{"compound": "an S vacancy with added 2 H near the interface of amorphous SiO2 on monolayer MoS2", "system": "1.5 Å into the monolayer MoS2 from interface 1", "method": "HSE06+D3(BJ)", "remark": "one site in one model; shallow levels aren't counted", "stable charge q (E_F at the ML MoS₂ VBM) [e]": 2, "energetically favored charge state for a Fermi energy at the bottom of the conduction band of single-layer MoS₂ [e]": -1}
{"compound": "V_S+H near the h-BN/1L-MoS₂ interface", "system": "1.5 Å into the monolayer MoS2 from interface 1", "method": "TASK", "remark": "one site in one model; shallow levels aren't counted; includes a wider rearrangement of the stack", "stable charge q (E_F at the ML MoS₂ VBM) [e]": 1, "energetically favored charge state for a Fermi energy at the bottom of the conduction band of single-layer MoS₂ [e]": -1}
{"compound": "extra oxygen atom in an interstitial position near the boundary between Al₂O₃ (amorphous) and MoS₂ (monolayer)", "system": "2.1 Å into the amorphous Al2O3 from interface 1, bonded to 1 Al + 1 O at charge +2, bonded to 2 Al + 1 H at charge -2", "method": "TASK", "remark": "one site in one model; shallow levels aren't counted; the defect moves or rebonds away from this site", "stable charge q (E_F at the ML MoS₂ VBM) [e]": 0.00, "energetically favored charge state for a Fermi energy at the bottom of the conduction band of single-layer MoS₂ [e]": -2}
{"compound": "V_S + 2F defect close to the a-HfO₂/1L-MoS₂ interface", "system": "1.5 Å into the monolayer MoS2 from interface 1", "method": "TASK", "remark": "one site in one model; shallow levels aren't counted", "stable charge q (E_F at the ML MoS₂ VBM) [e]": 0.00, "energetically favored charge state for a Fermi energy at the bottom of the conduction band of single-layer MoS₂ [e]": -1}